First-principles data

We ran r²SCAN on Mg at the coincidence interface of Rh(111) with bcc Ta(110) (one solute atom per 0.75 nm², matched at 6:5 surface cells, rotated by 19.5°, Ta strained by -0.4% and -2.4%) (remark: this method missed its lab check; an idealized interface, with no sites tried inside the Ta; the host has moments that may be an artifact; the conductor would break within itself first) and found that its Rice-Wang change in the work of separation per solute atom (negative if embrittling) (solute on the Ta fracture surface) is 0.53 eV and its change in the work of separation per area (solute on the Ta fracture surface) is 0.11 J/m².

When Ga at the coincidence interface of Mo(110) with O-terminated α-quartz SiO2(0001) (one solute atom per 1.19 nm², matched at 17:6 surface cells, rotated by 4.7°, SiO2 strained by -0.9% and -4.3%) is calculated with GGA-PBEsol (remark: the same calculation in r2SCAN missed its lab check; an idealized interface, with no sites tried inside the SiO2; the partner has distorted; the conductor would break within itself first; the fracture surfaces are metastable; the bare oxygen-rich face may have a lower form), the Rice-Wang change in the work of separation per solute atom (negative if embrittling) (solute on the Mo fracture surface) is -1.94 eV.

When sigma-9 (114)[1-10] symmetric tilt grain boundary in bcc Mo containing La (0.84 nm² per solute atom) is calculated with r²SCAN (remark: only its sign was checked against measurements), the Rice-Wang change in the work of separation per solute atom (negative if embrittling) (solute left where the cleavage finds it) is -1.92 eV and the change in the work of separation per area (solute left where the cleavage finds it) is -0.37 J/m².

We ran RPBE on titanium solute at the Σ5 (310)[001] coincidence-site-lattice symmetric tilt boundary in bcc tungsten (0.79 nm² per solute atom) (remark: only its sign in r2SCAN was checked against measurements) and found that its Rice-Wang change in the work of separation per solute atom (negative if embrittling) (solute at its most stable site on either fracture surface) is -0.88 eV.

When Si-site Ru at the Σ11 symmetric tilt grain boundary with (113) boundary plane and [1-10] tilt axis in fluorite NiSi$_{2}$ (0.72 nm² per solute atom) is calculated with r²SCAN (remark: not checked against measurements; the cut leaves faces that lie above the crystal's plain ones), the Rice-Wang change in the work of separation per solute atom (negative if embrittling) (solute at its most stable site on either fracture surface) is 1.02 eV, the change in the work of separation per area (solute at its most stable site on either fracture surface) is 0.23 J/m² and the free-surface segregation energy from a substitutional site in bulk NiSi2 (negative if bound) (solute at its most stable site on either fracture surface) is 0.21 eV.

We ran RPBE on Mg at the Σ9 (221)[1-10] symmetric tilt grain boundary in fcc Ir (one solute atom per 0.89 nm²) (remark: only its sign in r2SCAN was checked against measurements) and found that its Rice-Wang change in the work of separation per solute atom (negative if embrittling) (solute at its most stable site on either fracture surface) is -0.90 eV.

When the W-doped Σ27(115)[1-10] STGB in fcc Cu (1.00 nm² per solute atom) is calculated with GGA-PBEsol (remark: only its sign in r2SCAN was checked against measurements), the Rice-Wang change in the work of separation per solute atom (negative if embrittling) (solute at its most stable site on either fracture surface) is 0.19 eV.